According to MS1, a neutral vacant hafnium site (Va_Hf) (site 2 of 2) in Hf4InTe8 [#166] (26-atom simulation cell) has a density of states within about 0.4 eV of the Fermi level of 0.370 states/eV per atom.
At the r²SCAN level, MnFeCo3NiPd2 [#12] shows a density of states within about 0.4 eV of the Fermi level of 0.630 states/eV per atom, a spin polarisation near the Fermi level of -56.14 %, a largest spin moment on one atom of 3.805 μB and an energy of mixing from MnFeCo3Ni3 and MnFeCo3Pd3 in the C2/m structure of 14.56 meV/atom.
At the HSE level, a neutral Ca interstitial in CaLa9Y2 [P4/mmm] (24-atom cell) shows a density of states within about 0.4 eV of the Fermi level of 0.952 states/eV per atom.
According to N12, Cl substituting for N (next to 3 Hf and 3 Zr) in Hf3Zr5N8 [R-3m] (1 in 16) has a density of states within about 0.4 eV of the Fermi level of 0.325 states/eV per atom.
According to GGA-PBEsol, a zirconium dopant on a titanium site (Zr_Ti) (14-fold site) in Ti3MnRh2 [#123] (1 out of 12) has a density of states within about 0.4 eV of the Fermi level of 0.774 states/eV per atom.
According to DFT-LDA, MoNiB2 [#11] has a density of states within about 0.4 eV of the Fermi level of 0.311 states/eV per atom.
According to rMS-RPBEl, a magnesium dopant on a copper site (Mg_Cu) in infinite-layer CaCuO2 (12.5% Mg doping) has a density of states within about 0.4 eV of the Fermi level of 0.159 states/eV per atom.
At the HISS level, TiAg2Al9 [#123] shows a density of states within about 0.4 eV of the Fermi level of 0.325 states/eV per atom.